{"formula": "Hf5Fe4Cu", "sg": "P4/mmm", "xc": "PET-OMat-S (machine-learned potential)", "bulk modulus K [GPa]": 152}
{"formula": "tetragonal CuFe2Nb3", "sg": "P4/mmm", "xc": "PBEsol", "theoretical E_gap [eV]": 0.00}